Simulation summary

HfTi2Nb3CN5 [#8] was studied in PW91 (remark: doubtful: it includes the strain energy of another functional's geometry), where its energy of mixing from HfTi2Nb3N6 and HfTi2Nb3C6 in the C2/m structure equals -28.75 meV/atom.